| Formula | Symmetry | Functional | m_h* (harmonic average over directions) [m_e] |
|---|---|---|---|
| Zn5S4Se | R3m | PBE | 0.390 |
| NaNbS3 | R3c | PBEsol | 0.812 |